{"compound": "ordered In0.25Ga0.75P", "space_group": "Amm2, #38", "system": "Mg at the In position (MgIn), 1 in 4", "method": "HSE06", "remark": "doubtful: it includes the strain energy of another functional's geometry", "substitutional energy [eV]": 0.63}